Calculated properties

Task: estimate the DFT-HSE06 result for PdGe2 [Cmce, no. 64].
Answer: formation energy from the elements -0.26 eV/atom

Q: What does DFT-PBEsol give for YMn2Ga2 [P4/nmm, no. 129] (remark: doubtful)?
A: The mean density of states in a window of roughly ±0.2 eV centred on E_F is 0.779 states/eV per atom.

Q: What does DFT-PBEsol give for MnPd8 [I4/mmm, no. 139] ((110)-layered antiferromagnetic order)?
A: The magnetic moment per atom is 0.00 μB/atom.

Q: What does DFT-PBEsol give for Fe6PbSi [R-3m]?
A: The average volume per atom is 12.1 Å^3/atom.

Q: What does HSEsol give for Sc2GaSb [Cmcm, no. 63]?
A: The computed E_gap is 0.00 eV.

Task: estimate the WC result for Zr3NbIn2C2 [P3m1, no. 156] (remark: doubtful: it includes the strain energy of another functional's geometry).
Answer: formation energy from the elements -0.72 eV/atom

Task: estimate the r2SCAN+rVV10 result for In4Pd2GaAl [P-6m2, no. 187].
Answer: computed E_gap 0.00 eV

Q: What does DFT (LDA) give for C8H12O4 [P-1, no. 2] (remark: doubtful)?
A: The hole conductivity effective mass (directional harmonic mean) is 2.449 m₀.

Task: estimate the SOGGA result for TaRu2Co [Pmm2].
Answer: computed E_gap 0.00 eV

Q: What does DFT-r2SCAN give for BaLaFe2O5 [P4/mmm, no. 123] (spin-restricted) (remark: doubtful: it includes the strain energy of another functional's geometry)?
A: The energy relative to the ferromagnetically initialized state is 1610 meV per Fe atom.

Task: estimate the DFT (LDA) result for COS [R3m, no. 160] (at 1 GPa).
Answer: average volume per atom 16.8 Å^3/atom

Task: estimate the DFT-PBEsol result for Cd5SnS5Se [Pm].
Answer: average nearest-neighbor distance at the 6-coordinate Cd site 2.727 Å

Q: What does DFT-PBEsol give for α-MoB2 [P6/mmm, no. 191]?
A: The ρ is 7.532 g/cm3, the nearest-neighbor distance averaged over all atoms is 1.961 Å, the unit cell dimension a is 3.020 Å, the length of lattice vector c is 3.281 Å and the average nearest-neighbor distance at the 12-coordinate Mo site is 2.394 Å.
Experiment gives it a density of 7.78 g/cm³ (hexagonal, theoretical density) and a = 3.06, c = 3.12 Å (C32).

Q: What does DFT (LDA) give for NaCuBi2O2S2 [P-4m2, no. 115]?
A: The computed E_gap is 0.81 eV.

Task: estimate the TASK result for CuInTe2 [Pm, no. 6].
Answer: average electron effective mass 0.30 m₀
Experimentally, CuInTe2 (I-42d) has an electron mass of 0.16 m_e (density-of-states, from fit to transport data, fit to electrical data).

Q: What does WC give for BaCrS2 [P4/nmm, no. 129] (moments aligned ↑↑↓↓) (remark: doubtful: the gap is so narrow that the bands may be crossed or inverted)?
A: The computed E_gap is 0.06 eV.

Q: What does DFT-HSE06 give for Ga4Al3InAs6Sb2 [Cm, no. 8] (uniaxial ε_[100] = +2.4%, ε_⊥ = 0)?
A: The average electron effective mass is 0.08 m₀.

Task: estimate the PET-OMat-S (machine-learned potential) result for W2Cu5Pt7Au2 [I-42m, no. 121] (remark: without LO-TO splitting).
Answer: highest optical phonon frequency at Γ 193 1/cm

Q: What does DFT-PBEsol give for NaHgBr3 [Pm-3m]?
A: The mean density of states in a window of roughly ±0.2 eV centred on E_F is 0.170 states/eV per atom.

Q: What does DFT-r2SCAN give for FeAu [Pm-3m, no. 221] (remark: not the ground state; doubtful)?
A: The formation energy from the elements is 0.20 eV/atom.

Q: What does DFT-r2SCAN give for ZrNbCu2Sn4 [Cmm2, no. 35] (Cmm2 ordered phase)?
A: The ρ is 8.430 g/cm3, the nearest-neighbor distance averaged over all atoms is 2.764 Å, the unit cell dimension a is 5.786 Å, the unit-cell parameter b is 17.32 Å and the length of lattice vector c is 9.269 Å.

Task: estimate the PET-OMat-S (machine-learned potential) result for Mn2Ga2Si [P-3m1, no. 164] (-2% (0001) biaxial strain).
Answer: elastic strain energy 8.996 meV/atom and direction-averaged in-plane stress σ_ip (positive for tension) -5.079 GPa

Q: What does DFT-PBEsol give for HfSiGe2O8 [P-1, no. 2] (P-1 site ordering, fraction of unlike pairs = 50%)?
A: The hole conductivity effective mass (directional harmonic mean) is 1.558 m₀ and the energy measured from that of the C2/m ordering with an unlike-pair fraction of 67% is 17.48 meV/atom.

Task: estimate the DFT-PBEsol result for La2CdPtO6 [R-3, no. 148] (under uniaxial strain of +2.4% in the [1-100] direction).
Answer: elastic strain energy 2.551 meV/atom and uniaxial stress σ (positive in tension) 2.627 GPa

Q: What does SevenNet-0 (machine-learned potential) give for Hg2Be5S7 [I-4m2, no. 119]?
A: The formation energy from the elements is -0.73 eV/atom.

Task: estimate the rev-vdW-DF2 result for Ba2SbVN4 [P4mm, no. 99].
Answer: mean density of states in a window of roughly ±0.2 eV centred on E_F 0.231 states/eV per atom

Q: What does DFT-PBEsol give for Pb2HfZrO6 [P4/mmm] (on the lattice of Pb2HfTiO6)?
A: The computed E_gap is 2.29 eV.

Q: What does PET-OMat-S (machine-learned potential) give for MnCo3 [P-6m2, no. 187] (remark: without LO-TO splitting)?
A: The highest optical phonon frequency at Γ is 261 1/cm.

Task: estimate the DFT (LDA) result for Zn2In2GaGe [P-1, no. 2] (P-1 site ordering, fraction of unlike pairs = 33%) (remark: doubtful: it includes the strain energy of another functional's geometry).
Answer: energy difference ΔE with respect to the P1 ordered configuration 1.236 meV/atom

Task: estimate the DFT-PBEsol result for SrCa2WN4 [Pmn21, no. 31].
Answer: median energy of optical transitions 6.054 eV

Q: What does B3LYP give for In6P4SbAs [C222]?
A: The computed E_gap is 0.99 eV.

Task: estimate the MACE-MPA-0 (machine-learned potential) result for Hf2SnSiO8 [Cmm2, no. 35].
Answer: bulk modulus B 205 GPa